DFT results

* Mg₅Sb₃ (Cm, no. 8): HSE06 calculated minimum vertical gap between the valence and conduction bands 1.08 eV, calculated band gap including spin-orbit coupling 0.78 eV, calculated E_g^dir (with SOC) 1.07 eV
* UIn₂NaBr₆ (R3, no. 146): HSE06 calculated E_gap 2.88 eV
* C₄H₁₀Sb (P-1, no. 2): r²SCAN+rVV10 average C Bader charge -0.18 e, average Sb Bader charge 0.65 e, average H Bader charge 0.01 e
* Na₃H₂At (I4/mmm, no. 139): r²SCAN electron eff. mass (ab plane) 0.43 m_0, electron effective mass along c 0.53 m_0